Simulation summary

formula & symmetry & system & method & remark & result & measured \\
\hline
Mn1 Pt2 Zr1 & #47 & ε_biax = +1% in the (001) plane & PET-OMat-S (machine-learned potential) & not the ground state & volume 16.2 Å³ per atom & - \\
As2 Ni4 Sb2 Zr3 & #121 & - & PBEsol & - & hole mass (harmonic mean over directions) 2.262 m_e & - \\
Br2 Ga1 & #12 & 3 GPa & r²SCAN+rVV10 & - & longest distance from Br to its first shell of neighbours 2.446 Å; change in volume -12.12 % & - \\
Ti5 W1 Zn2 & #139 & - & r2SCAN & - & density of states within about 0.2 eV of the Fermi level 1.274 states/eV per atom & - \\
In7 Pb5 & #25 & - & vdW-DF3-opt1 & - & density of states within about 0.4 eV of the Fermi level 0.462 states/eV per atom & - \\
In1 S1 & #58 & under uniaxial strain of +3% in the [100] direction & GLLB-SC & - & electron effective mass 0.65 electron masses & unstrained In1 S1 (orthorhombic, Pnnm): electron mass 0.4 m_e \\
As1 Ir1 Te1 & #29 & under uniaxial strain of -0.75% in the [010] direction & TASK & - & electron effective mass 0.87 electron masses & - \\
Au1 Pd4 Tb1 & #216 & - & SevenNet-0 (machine-learned potential) & - & bulk modulus 132 GPa & - \\
Nb2 S2 Se4 V1 & #156 & - & rev-vdW-DF2+SOC & - & density of states within about 0.2 eV of the Fermi level 0.826 states/eV per atom; largest spin moment on one atom 0.709 μB; largest orbital moment on one atom, in size 0.015 μB & - \\
Si2SO3 & C2 & C2 order with 54% unlike pairs & GW (G₀W₀@HSE06) & - & computed band gap 7.86 eV & - \\
N4 Ti3 Y1 & #194 & - & r2SCAN & - & bulk modulus 254 GPa & - \\
P1 Sn1 Te2 Y4 & #74 & - & r2SCAN & - & volume 28.2 Å³ per atom & - \\
I3 Np1 & - & freestanding sheet & EV93 & doubtful & electron effective mass 2.17 electron masses & - \\
C4H3N3 & #7 & under uniaxial strain of +3% in the [001] direction & DD-r²SCANH & - & computed smallest direct gap 7.553 eV & - \\
C5H11NO2 & #14 & 4 GPa & rVV10 & - & lowest optical phonon at the zone centre (negative if imaginary) 51.15 cm⁻¹ & - \\
Cs1 Hg1 & #2 & - & MACE-MPA-0 (machine-learned potential) & - & volume 52.1 Å³ per atom & - \\